Crystal  Space group  Functional  Remark  Result
Zn3CuPt4La2  P-4m2  r²SCAN  -  average QTAIM atomic volume of La 21.0 Å3; average QTAIM atomic volume of Pt 23.4 Å3; average QTAIM atomic volume of Cu 14.0 Å3; average QTAIM atomic volume of Zn 13.1 Å3
LaPdGa2Al  I-4m2  r²SCAN  -  main component Vzz of the EFG tensor at La 3.46 ×10²¹ V/m²; asymmetry parameter of the electric field gradient at La 0.00; absolute value of eQV_zz/h at the lanthanum nucleus 17.2 MHz; highest zero-field quadrupole resonance frequency of the La nuclei 3.69 MHz; main component Vzz of the EFG tensor at Pd -2.44 ×10²¹ V/m²; asymmetry parameter of the electric field gradient at Pd 0.00
HAs2PO6  P21/c  HSE  -  calculated E_gap 5.44 eV
Cs2HfMo3O12  C2/c  r²SCAN  -  calculated direct gap Eg^dir 4.26 eV; calculated band-gap energy (incl. SOC) 4.21 eV
Zn2BaSi2O7  Cmcm  r²SCAN  -  hydrostatic pressure coefficient of the energy gap 24.7 meV/GPa; calculated dE_g/d ln V -2.23 eV; calculated V(∂Eg^dir/∂V) -2.88 eV; bulk modulus (K) 90.2 GPa
TaBe2  Fd-3m  r²SCAN  -  Drude plasma energy ħΩ_p 3.50 eV; RMS Fermi velocity 3.77 ×10⁵ m/s; ρ0 × λ 16.0 ×10⁻¹⁶ Ω m²
LuNaK2P2  Ibam  r2SCAN + SOC  -  band gap Eg including spin-orbit coupling (r2SCAN) 1.93 eV
SnAlAu4Mg2  R-3m  r²SCAN  -  Au 5d electron count per atom (filled states) 9.7; band center ε_5d − EF of occupied Au states -5.38 eV; Al 3p electron count per atom (filled states) 2.8; band center ε_3p − EF of occupied Al states -4.39 eV; Sn 5s electron count per atom (filled states) 1.7; band center ε_5s − EF of occupied Sn states -7.55 eV
CoTa2As  P21/m  r²SCAN  -  average Bader charge of Ta 1.18 e; average Bader charge of Co -1.07 e; average Bader charge of As -1.30 e
GaAcO3  Pm-3m  r²SCAN  -  average QTAIM atomic volume of Ga 6.5 Å3; average QTAIM atomic volume of Ac 19.6 Å3; average QTAIM atomic volume of O 11.7 Å3
SrAl2Se2S2  Cccm  r2SCAN+rVV10  -  E(VB) − E(VB−1) 0.14 eV
CrCuKF6  P21/c  r2SCAN+U  -  hydrostatic pressure coefficient of the energy gap 1.8 meV/GPa; calculated dE_g/d ln V -0.08 eV; calculated V(∂Eg^dir/∂V) -0.07 eV; fractional change in magnetic moment per fractional change in volume 0.06; bulk modulus (K) 46.7 GPa
CuSeO4·H2O  P-1  r2SCAN+U  -  E_VBM − E_VBM(opposite spin) 0.01 eV; energy of the other spin channel's band edge above the conduction band minimum 1.42 eV
Ca2ZnAl6  C2/m  r²SCAN  -  interband imaginary permittivity ε″ at 3 eV 16; interband imaginary permittivity ε″ at 5 eV 3.8
(NH4)2NaCrF6  Fm-3m  r2SCAN+U  -  average QTAIM atomic volume of Na 8.4 Å3; average QTAIM atomic volume of Cr 7.2 Å3; average QTAIM atomic volume of N 14.6 Å3; average QTAIM atomic volume of H 2.2 Å3; average QTAIM atomic volume of F 14.9 Å3
ZrCsF5  P4/mmm  r²SCAN  -  r²SCAN bandgap excluding SOC 6.72 eV
Y2CeNa3O6  C2/m  r2SCAN+U  -  formation enthalpy -3.06 eV/atom
MoW2Te2Se4  P-6m2  r2SCAN+rVV10  -  me* (DOS) 2.1 m₀; CB effective density of states at 300 K 7.8e+19 cm^-3; energy difference between the first and second conduction bands 0.00 eV; valence-band hole effective mass 1.1 m₀; effective hole mass for density of states calculations 3.0 m₀; effective density of states in the valence band at 300 K 1.3e+20 cm^-3
Hf3VFe8  R3m  r²SCAN  -  DOS at EF 0.68 per eV per atom
SnTe2  P63mc  r2SCAN+rVV10  -  lightness (L*) 71; a* value -1; b* value 5; CIELAB chroma C* 5
C4H10CuN12  P21/c  r2SCAN+rVV10  -  me* (DOS) 11 m₀; CB effective density of states at 300 K 9.1e+20 cm^-3; energy offset of the next same-spin conduction band 0.00 eV; separation between Ec↑ and Ec↓ 2.24 eV; valence-band hole effective mass 6.7 m₀; effective hole mass for density of states calculations 5.0 m₀
AlRhRuZr  F-43m  r²SCAN  -  DOS at EF 0.046 per eV per atom
Tc3Np2Ge4  P21/c  r²SCAN  -  Ge 4s electron count per atom (filled states) 1.3; band center ε_4s − EF of occupied Ge states -9.15 eV; Ge 4p electron count per atom (filled states) 2.6; band center ε_4p − EF of occupied Ge states -3.38 eV
C7H5N4Tl  C2/c  r2SCAN + SOC  -  spin splitting ΔEVB 0.00 meV; valence-band spin-splitting coefficient α 0.00 eV Å; energy separation of the spin-split conduction bands 0.00 meV; SOC-induced spin-splitting parameter α (conduction band) 0.00 eV Å
Fe4ZrGe6  I-42m  r²SCAN  metallic, and in good metals electrons carry most of the heat  K/G 1.36; longitudinal sound velocity vL 5.60 km s⁻¹; sound velocity vT (shear mode) 3.41 km s⁻¹; average sound velocity 3.76 km s⁻¹; Debye temp. 457 K; minimum lattice thermal conductivity κ_min 1.1 W m-1 K-1
ZnK2H4  Pnma  r²SCAN  -  first-neighbor distance r(Zn–H) 1.63 angstrom; first-neighbor distance r(K–H) 2.73 angstrom
Ga3Cu4PdSr2  P-4m2  r²SCAN  -  formation enthalpy -0.30 eV/atom
Pd4MgCa3  P4/mmm  r²SCAN  -  interband imaginary permittivity ε″ at 3 eV 5.2; interband imaginary permittivity ε″ at 5 eV 3.8
GeI2  R-3m  r2SCAN+rVV10  -  in-plane (ab) electron effective mass 0.25 m₀; effective electron mass in the c direction 1.9 m₀
Fe2Mo  Fd-3m  r²SCAN  -  average Bader charge of Mo 0.32 e; average Bader charge of Fe -0.16 e
EuNaBO3  C2/m  r²SCAN  -  formation enthalpy -2.71 eV/atom
C14H15NO2  Aea2  HSE  -  calculated E_gap 3.38 eV